Compound & Symmetry & Case & Theory & Average outward relaxation of the first-neighbor shell around the defect [angstrom] & max. displacement of host atoms [angstrom] \\
\hline
Ga1 Mg6 Sb1 & Pmm2 & neutral Mg vacancy defect (VMg) (site 4 of 4), cell size N_atoms = 32 & r2SCAN & -0.055 & 0.265 \\
C1 Hf1 N1 W1 & P3m1 & neutral C antisite on the N site (CN), cell size N_atoms = 36 & r2SCAN & -0.004 & 0.012 \\
As1 In4 P3 & R-3m & neutral P antisite on the In site (PIn) (next to 6 P), cell size N_atoms = 32 & PBEsol & -0.117 & 0.358 \\
aluminum oxide & R3m & neutral Al vacancy defect (VAl) (5-fold site), cell size N_atoms = 35 & r2SCAN & 0.055 & 0.259 \\